First-principles data

Formula; Symmetry; Functional; Debye temperature (elastic) [K]
ordered Mo0.5W0.5Si2; Cmmm; hybrid DFT (HSE06); 698.9
NaPt2Se3; R-3m; hybrid DFT (HSE06); 159.4
KSnAs; P3m1; DFT (PBEsol); 202.2
Ag2Cu3Al2; C2/m; DFT (PBEsol); 304.7
Ca3SbIBr2; P4/mmm; hybrid DFT (HSE06); 235.3
MgZn2Se3; P6_3mc; DFT (PBEsol); 252.0
AgInSTe; Cc; DFT (PBEsol); 181.2
PbGe3Si; Imm2; DFT (PBEsol); 253.3